First-principles data

Q: What does r2SCAN give for YbScRh2Te2 (P-4m2) (-1% biaxial strain in the (001) plane)?
A: The mean in-plane stress, positive in tension is -1.922 GPa.

Q: What does SevenNet-l3i5 (machine-learned potential) give for GaY3N4 (C2/m, no. 12)?
A: The volume is 13.7 Å³/atom.

Q: What does MACE-MPA-0 (machine-learned potential) give for Ga5AsSb4 (I-4) (+0.75% biaxial strain in the (110) plane)?
A: The volume is 28.8 Å³/atom.

Q: What does r2SCAN+D3(BJ) give for C6H10Cl4N4Pt (P-1) (at 0.5 GPa) (remark: doubtful)?
A: The hole mass (harmonic mean over directions) is 4.313 m_e.

Q: What does GLLB-SC give for InAlN2 (P-4m2, no. 115) (at 2 GPa)?
A: The hole mass (harmonic mean over directions) is 0.434 m_e.

Task: estimate the PBEsol+DMFT result for VGe2 (P6222).
Answer: largest lasting moment of a d shell in the paramagnet 0.298 μB, largest instantaneous moment of a d shell 1.909 μB and mass enhancement of the quasiparticles 1.299

Task: estimate the HSE06 result for CoPd3Au2Sn8 (Pm, no. 6) (remark: doubtful: it includes the strain energy of another functional's geometry).
Answer: energy of formation -0.30 eV/atom

Q: What does PET-MAD-S 1.6 (machine-learned potential) give for Ti4Ru6Bi2SbAs (Cm, no. 8) (-3% biaxial strain in the (001) plane)?
A: The energy relative to the unstrained cell is 29.65 meV/atom and the mean in-plane stress, positive in tension is -9.657 GPa.

Task: estimate the HSE06 result for vacancy-ordered double perovskite Rb2SeBr6 (at 2 GPa).
Answer: computed smallest direct gap 2.716 eV and hole mass (harmonic mean over directions) 1.360 m_e

Q: What does r2SCAN+D3(BJ) give for TaTi2Se4Te2 (P3m1, no. 156) (-1% biaxial strain in the (0001) plane)?
A: The lattice constant a is 3.515 Å, the lattice constant c is 20.26 Å, the density is 6.491 g/cm³, the mean distance to the nearest neighbour is 2.639 Å, the shortest distance from Ti to its first shell of neighbours is 2.570 Å and the longest distance from Ti to its first shell of neighbours is 2.583 Å.

Q: What does r2SCAN give for AlGa2 (I4/mmm)?
A: The density is 5.432 g/cm³, the mean distance to the nearest neighbour is 2.837 Å and the mean distance from the Al site to its 12 nearest neighbours is 2.870 Å.

Task: estimate the MVS result for Zr6CrSb2 (P-62m, no. 189) (-1.5% uniaxial strain along [1-100], other dimensions held).
Answer: density of states within about 0.2 eV of the Fermi level 0.847 states/eV per atom

Task: estimate the PBEsol result for Ru3Si (Fm-3m, no. 225).
Answer: density of states within about 0.2 eV of the Fermi level 1.352 states/eV per atom, mean Fermi velocity 2.405 10⁵ m/s, spin polarisation near the Fermi level 7.25 % and largest spin moment on one atom 0.923 μB

Q: What does PET-OMat-S (machine-learned potential) give for Au5Zn (P-62m, no. 189) (-1.5% uniaxial strain along [0001])?
A: The volume is 17.5 Å³/atom.

Task: estimate the PBEsol result for In2Al3N5 (C2/m, no. 12) (-1% biaxial strain in the (001) plane).
Answer: hole mass (harmonic mean over directions) 0.595 m_e, energy relative to the unstrained cell 2.705 meV/atom and mean in-plane stress, positive in tension -4.208 GPa

Q: What does PBEsol give for CdCoOS (P4/nmm, no. 129)?
A: The density of states within about 0.2 eV of the Fermi level is 0.659 states/eV per atom, the spin polarisation near the Fermi level is -25.22 % and the largest spin moment on one atom is 0.768 μB.

Task: estimate the PET-OMat-S (machine-learned potential) result for MnPt3Ni12 (P4/mmm).
Answer: shear modulus (Hill average) 86.96 GPa, Young's modulus (Hill average) 227.0 GPa, elastic constant C11 268.0 GPa, elastic constant C12 159.2 GPa, elastic constant C13 157.2 GPa and elastic constant C33 265.1 GPa

Q: What does MS1 give for GdLiS2 (R-3m, no. 166)?
A: The largest spin moment on one atom is 6.837 μB.

Q: What does N12 give for MnFeGe2 (P4/mmm, no. 123) (-0.75% biaxial strain in the (100) plane)?
A: The net moment is 0.14 μB/atom.

Q: What does PBEsol give for LaRuSnSi (P2_1/m, no. 11)?
A: The computed band gap is 0.00 eV.

Q: What does PET-OMAD-S (machine-learned potential) give for CoPO (P2_13, no. 198)?
A: The lowest optical phonon at the zone centre (negative if imaginary) is 190.8 cm⁻¹.

Task: estimate the PET-OMat-S (machine-learned potential) result for Ta5Al (C2/m, no. 12) (remark: without LO-TO splitting).
Answer: top optical phonon 294 cm-1

Q: What does LDA give for CaCoSb2 (P4/nmm, no. 129)?
A: The net moment is 0.13 μB/atom.

Task: estimate the r2SCAN+rVV10 result for C34H20F4O2 (P-1, no. 2) (remark: doubtful).
Answer: mean electron mass 3.03 m_e